Calculated properties

## free-standing pristine monolayer 1H-MoTe2, 63 sheet atoms per periodic cell
HSE06-D3(BJ) on r²SCAN+rVV10 geometries results
calculated gap between the filled and empty levels at Γ: 1.52 eV